La₃Ag₂Al in P4/mmm, no. 123; r2SCAN; plasma frequency: 3.34 eV; rms Fermi velocity: 3.66 ×10⁵ m/s; resistivity times mean free path: 19.3 ×10⁻¹⁶ Ω m²; lowest plasma frequency: 2.80 eV; highest plasma frequency: 3.58 eV; resistivity times mean free path along best axis: 17.8 ×10⁻¹⁶ Ω m²
ZrTaTe4 in C2/m; r2SCAN+rVV10; plasma frequency: 3.59 eV; rms Fermi velocity: 5.60 ×10⁵ m/s; resistivity times mean free path: 22.2 ×10⁻¹⁶ Ω m²; lowest plasma frequency: 1.46 eV; highest plasma frequency: 4.32 eV; resistivity times mean free path along best axis: 15.3 ×10⁻¹⁶ Ω m²
ScHfAl in P63/mmc; r2SCAN; plasma frequency: 2.51 eV; rms Fermi velocity: 2.31 ×10⁵ m/s; resistivity times mean free path: 19.5 ×10⁻¹⁶ Ω m²; lowest plasma frequency: 2.30 eV; highest plasma frequency: 2.88 eV; resistivity times mean free path along best axis: 15.3 ×10⁻¹⁶ Ω m²
Ni₈InSn₂ in Immm, no. 71; r2SCAN; plasma frequency: 3.89 eV; rms Fermi velocity: 3.30 ×10⁵ m/s; resistivity times mean free path: 12.0 ×10⁻¹⁶ Ω m²; lowest plasma frequency: 3.59 eV; highest plasma frequency: 4.41 eV; resistivity times mean free path along best axis: 9.40 ×10⁻¹⁶ Ω m²
Sr5Ga2 in C2/c; r2SCAN; plasma frequency: 1.11 eV; rms Fermi velocity: 1.94 ×10⁵ m/s; resistivity times mean free path: 84.6 ×10⁻¹⁶ Ω m²; lowest plasma frequency: 1.00 eV; highest plasma frequency: 1.19 eV; resistivity times mean free path along best axis: 76.7 ×10⁻¹⁶ Ω m²
W₂AlB in P6₃/mmc, no. 194; r2SCAN; plasma frequency: 5.10 eV; rms Fermi velocity: 5.00 ×10⁵ m/s; resistivity times mean free path: 10.9 ×10⁻¹⁶ Ω m²; lowest plasma frequency: 3.23 eV; highest plasma frequency: 5.82 eV; resistivity times mean free path along best axis: 8.73 ×10⁻¹⁶ Ω m²
PtBeSi in Pnma; r2SCAN; plasma frequency: 2.63 eV; rms Fermi velocity: 4.61 ×10⁵ m/s; resistivity times mean free path: 35.0 ×10⁻¹⁶ Ω m²; lowest plasma frequency: 2.06 eV; highest plasma frequency: 3.34 eV; resistivity times mean free path along best axis: 22.6 ×10⁻¹⁶ Ω m²
Y₂Pt₂Ge in C2/c, no. 15; r2SCAN; plasma frequency: 2.71 eV; rms Fermi velocity: 3.20 ×10⁵ m/s; resistivity times mean free path: 24.2 ×10⁻¹⁶ Ω m²; lowest plasma frequency: 2.12 eV; highest plasma frequency: 3.37 eV; resistivity times mean free path along best axis: 16.3 ×10⁻¹⁶ Ω m²
LaY2Au3 in P4/mmm; r2SCAN; plasma frequency: 4.94 eV; rms Fermi velocity: 5.98 ×10⁵ m/s; resistivity times mean free path: 12.6 ×10⁻¹⁶ Ω m²; lowest plasma frequency: 3.68 eV; highest plasma frequency: 5.46 eV; resistivity times mean free path along best axis: 10.5 ×10⁻¹⁶ Ω m²
MgZr5Co6 in Immm; r2SCAN; plasma frequency: 3.06 eV; rms Fermi velocity: 3.96 ×10⁵ m/s; resistivity times mean free path: 22.5 ×10⁻¹⁶ Ω m²; lowest plasma frequency: 2.69 eV; highest plasma frequency: 3.34 eV; resistivity times mean free path along best axis: 19.3 ×10⁻¹⁶ Ω m²
FeCo₅Pt₆ in Immm, no. 71; r2SCAN; plasma frequency: 6.07 eV; rms Fermi velocity: 5.15 ×10⁵ m/s; resistivity times mean free path: 9.68 ×10⁻¹⁶ Ω m²; lowest plasma frequency: 5.70 eV; highest plasma frequency: 6.35 eV; resistivity times mean free path along best axis: 8.58 ×10⁻¹⁶ Ω m²
AlZr₄Se₈ in F4̄3m, no. 216; r2SCAN; plasma frequency: 1.77 eV; rms Fermi velocity: 2.84 ×10⁵ m/s; resistivity times mean free path: 46.2 ×10⁻¹⁶ Ω m²